| compound | space group | system | theory | remark | result |
|---|---|---|---|---|---|
| NbMo5PtAg | Pmm2 | In substituting for Ag, 1 in 4 | DFT-r2SCAN | - | a-axis length 5.029 angstrom; b 5.044 angstrom; unit cell dimension c 5.048 angstrom; average distance from the dopant site to its 12 nearest neighbors 2.844 angstrom; ΔV/V (per-atom volumes) 0.518 % |
| MoNb2Te6 | C2/m | 2D form, 2-layer-thick film | rev-vdW-DF2 | - | computed energy band gap 0.00 eV |
| cassiterite (SnO2) | - | Ru-on-Sn substitution (RuSn), 1 of 8 replaced | DFT-HSE06 | doubtful: it includes the strain energy of another functional's geometry | substitution energy 2.06 eV |
| PdAl2 | Fm-3m | Fe substituting for Al, 1 in 16 | PBEsol+DMFT | - | largest screened d-shell local moment in the paramagnetic phase 2.503 μ_B; maximum equal-time d-shell moment 2.732 μ_B |
| NbAlSc2O7 | Cm | (010) facet, t_film = 13.3 Å | DFT-HSE06 | - | computed smallest direct gap 5.440 eV |
| Pd6TaHf | P6_3/mmc | neutral Pd-on-Hf antisite defect (PdHf), supercell size: 32 atoms | DFT-r2SCAN | - | DOS within ~0.4 eV of EF 0.365 states/eV per atom |
| BeLi2SiTe4 | I-4 | Zn-on-Li substitution (ZnLi) (site 1 of 2), 1 of 8 replaced | DFT-PBEsol | - | substitution energy 2.03 eV |
| Cu4Co | - | (0001) slab, thickness ≈ 10 Å, indexed as {111} in the underlying cubic cell, Fe substituted for the outermost Cu | HSE03 | - | E_vac − EF 4.67 eV |
| Sc3HfAl8 | Cm | neutral Al vacancy (site 4 of 4), 36-atom cell | vdW-DF-cx | - | DOS within ~0.4 eV of EF 0.603 states/eV per atom |
| HfSc2Ca3As6 | C2/m | (010) facet, t_film = 11.8 Å | r2SCAN+SOC | - | electron affinity (EA) 3.51 eV |
| ZrTeS4 | Pmn2_1 | Br-on-S substitution (BrS) (site 1 of 4), 1 of 16 replaced | rev-vdW-DF2 | - | substitution energy 0.33 eV |
| Ir4FeCr4 | Imm2 | - | MACE-MPA-0 (machine-learned potential) | - | G_VRH 131.2 GPa; VRH Young's modulus 323.6 GPa; highest zone-center phonon frequency of the computed cell 206.5 1/cm; Poisson's ratio from the Hill-averaged bulk and shear moduli 0.234; polycrystalline longitudinal sound velocity 5.100 km/s; transverse acoustic velocity vT in polycrystalline form 3.006 km/s |
| In2CuNiPd | P3m1 | (11-20) facet, t_film = 8.6 Å | TM | - | E_vac − EF 4.44 eV |
| Fe2CsSbP | Cmcm | - | HISS | - | magnetic moment per atom 1.00 μB/atom |
| HfCo2Si2 | I4/mmm | Zr-on-Hf substitution (ZrHf), 1 of 5 replaced | DFT-HSE06 | - | substitution energy -0.30 eV |
| AlAgPdHf | F-43m | (110) facet, t_film = 13.6 Å | DFT-r2SCAN | - | E_vac − EF 4.26 eV |